First-principles data

PBE0-D3(BJ) gives gaseous WOF4(NHMe2) a W-O bond length (central atom to ligand) of 1.679 Å, a W-F bond length (central atom to ligand) of 1.864 Å, a W-N bond length (central atom to ligand) of 2.424 Å, an intrinsic atomic orbital charge on the central W of 2.24 e and a q(W) of the central atom from Bader analysis of 3.30 e.
B3LYP-D4/C-PCM gives the first intermediate in the aqueous cleavage of the W-O bond of WO2(OH)-OWO2OH (a cluster model of WO3) by HCl (3 further explicit waters, etchant at 1 mol/L, its parts already together, a path on which the metal first binds the new group; at this point: with the bond whole and a new group other than water on the metal) a W–O_LG distance (LG: leaving group) of 1.959 Å, a W–Cl distance to the incoming group of 2.398 Å and an angle θ between the newly formed bond and the bond to the leaving group (LG) of 156 degrees.
PBE0-D3(BJ) predicts that gaseous WO2(NMe2)2 has a W-O bond length (central atom to ligand) of 1.712 Å, a W-N bond length (central atom to ligand) of 1.936 Å, an intrinsic atomic orbital charge on the central W of 1.77 e and a q(W) of the central atom from Bader analysis of 2.78 e.
ωB97X-D3(BJ) gives gaseous WOF4(AsH3) (name: (arsine)tetrafluorooxotungsten) an interatomic distance d(W-O) of 1.672 Å, a distance from the tungsten centre to a ligand fluorine atom of 1.864 Å, an interatomic distance d(W-As) of 2.926 Å, a smallest As–W–F valence angle of 78 degrees, a maximum bond angle θ(As-W-F) of 79 degrees and an angle between the W–As and W–O bonds of 179 degrees.
ωB97X-D3(BJ) predicts that gaseous WO(NMe2)2⁻ (doublet, anion of: bis(dimethylamido)oxotungsten) has an interatomic distance d(W-O) of 1.727 Å, a shortest center-to-ligand W-N distance of 2.010 Å, a maximum W–N distance (central atom to ligand) of 2.016 Å, a N-W-N bond angle of 116 degrees, a smallest N–W–O valence angle of 120 degrees and a maximum bond angle θ(N-W-O) of 123 degrees.
PBE0-D3(BJ) predicts that gaseous WO2(NH2)2 has a W-O bond length (central atom to ligand) of 1.704 Å, a W-N bond length (central atom to ligand) of 1.938 Å, an intrinsic atomic orbital charge on the central W of 1.83 e and a q(W) of the central atom from Bader analysis of 2.83 e.
ωB97X-D3(BJ) predicts that the gas-phase TS connecting the reactants WCl5 and HOSiH2OSiH2OH with the products W(OSiH2OSiH2OH)Cl4 and HCl (doublet path; path: proton relay through the neighboring OH; second reactant: a molecular model of a pair of neighbouring silanols; surface modeled: silica) has a length of the forming W–O bond of 1.95 Å, a forming-bond W-O Mayer BO of 0.81, a length of the forming H–Cl bond of 1.85 Å, a forming-bond H-Cl Mayer BO of 0.27, a length of the forming H–O bond of 1.01 Å and a forming-bond H-O Mayer BO of 0.83.
ωB97X-D3(BJ) predicts that gaseous WOCl4(NHMe2)⁻ (doublet, anion of: tetrachloro(dimethylamine)oxotungsten) has an interatomic distance d(W-O) of 1.677 Å, a shortest center-to-ligand W-Cl distance of 2.374 Å, a maximum W–Cl distance (central atom to ligand) of 2.398 Å, an interatomic distance d(W-N) of 2.510 Å, a smallest angle between two W–Cl bonds at the same W atom of 88 degrees and a maximum bond angle θ(Cl-W-Cl) of 161 degrees.
ωB97X-D3(BJ) gives gaseous WOF⁻ (triplet, anion of: fluorooxotungsten) (remark: a ground state's spin is unsure) an interatomic distance d(W-O) of 1.728 Å, an interatomic distance d(W-F) of 1.953 Å and an angle between the W–F and W–O bonds of 164 degrees.
B3LYP-D4/C-PCM predicts that the first transition state in the aqueous cleavage of the W-O bond of WO2(OH)-OWO2OH (a cluster model of WO3) by H2O2 (keeping its O-O bond) (3 further explicit waters, etchant at 1 mol/L, a path on which the metal first binds the new group; at this point: W-O forms) has a W–O_LG distance (LG: leaving group) of 2.002 Å, a magnitude of the imaginary wavenumber of 74 cm^-1, a length of the forming W–O bond of 3.296 Å and an attack angle relative to the bond to the leaving group of 68 degrees.
ωB97X-D3(BJ) predicts that gaseous W(OH)2⁻ (quartet, anion of: dihydroxotungsten) has a distance from the tungsten centre to a ligand oxygen atom of 1.977 Å and an O-W-O bond angle of 174 degrees.
PBE0-D3(BJ) gives gaseous WOF4(NH2Me) a W-O bond length (central atom to ligand) of 1.678 Å, a W-F bond length (central atom to ligand) of 1.863 Å, a W-N bond length (central atom to ligand) of 2.404 Å, an intrinsic atomic orbital charge on the central W of 2.24 e and a q(W) of the central atom from Bader analysis of 3.30 e.
ωB97X-D3(BJ) gives gaseous WO⁻ (quartet, anion of: tungsten monoxide) an interatomic distance d(W-O) of 1.712 Å.
DFT-r2SCAN gives the W-O pair (W on Al's site and interstitial O) in Al (Fm-3m) (108-site supercell) a pair separation r(W–O) for the most stable structure identified of 4.31 Å.
ωB97X-D3(BJ) gives gaseous WO2Me2⁺ (doublet, cation of: dimethyldioxotungsten) a distance from the tungsten centre to a ligand oxygen atom of 1.674 Å, a shortest center-to-ligand W-C distance of 2.080 Å, a maximum W–C distance (central atom to ligand) of 2.379 Å, a C-W-C bond angle of 124 degrees, a smallest C–W–O valence angle of 104 degrees and a maximum bond angle θ(C-W-O) of 109 degrees.
ωB97X-D3(BJ) predicts that gaseous WOS⁻ (quartet, anion of: oxosulfidotungsten) has an interatomic distance d(W-O) of 1.732 Å, an interatomic distance d(W-S) of 2.212 Å and an angle between the W–O and W–S bonds of 133 degrees.